First-principles data

crystal, space group, case, theory, result
SrMn2Si2, I4/mmm, transition: Néel, "PBE disordered spins, mean field", mean-field Néel temperature T_N from disordered spin configurations 1105 K
Pb2Cl3F, Fdd2, -, HSE06, calculated direct band gap 4.75 eV; ρ 5.35 g/cm3; formation energy with respect to competing phases 68 meV atom⁻¹